First-principles data

free-standing h-BN monolayer with an Mo adatom by HSE06 (remark: the electrons may not be bound; the conduction band edge is a weakly bound state; such values missed their lab check) => charge-state transition level (0/-) under the CBM -0.06 eV
the reaction Ru(tmm)(CO)3* → Ru(tmm)(CO)2* + CO* on Ru(0001) precovered with 5.0 O per nm², 1.59 nm² cell, tmm: trimethylenemethane by rev-vdW-DF2 (remark: this method missed its lab check on clean surfaces' barriers) => forward barrier E$_a$,fwd, referenced to the adsorbed reactant 0.12 eV, transition-state energy referenced to the vapour-phase reactant -2.45 eV